Computed values

MnPd2Ga (Fm-3m) by rSCAN => density of states within about 0.2 eV of the Fermi level 0.426 states/eV per atom, mean Fermi velocity 7.766 10⁵ m/s, spin polarisation near the Fermi level -17.70 %, largest spin moment on one atom 3.986 μB